Calculated properties

We ran PET-OMat-S (machine-learned potential) on WC-type MoN (11-20) in P-6m2, no. 187 (8.6 Å film) and found that its surface energy is 1.7 J/m².